{"compound": "CsOs2O6", "space_group": "I41/amd", "system": "Sr substituting for Cs, 1 in 4", "method": "DFT-PBE", "lattice constant a [Å]": 7.226, "lattice constant c [Å]": 10.21, "mean distance from the doped site to its 6 nearest neighbours [Å]": 2.937, "change in volume per atom [%]": -1.837}
{"compound": "NbW2SnS8", "space_group": "No. 187", "system": "selenium incorporated on the sulfur sublattice (Se_S) (site 2 of 4), sublattice concentration 1/24", "method": "r2SCAN+rVV10", "lattice constant a [Å]": 3.317, "lattice constant c [Å]": 24.72, "mean distance from the doped site to its 3 nearest neighbours [Å]": 2.594, "change in volume per atom [%]": 0.648}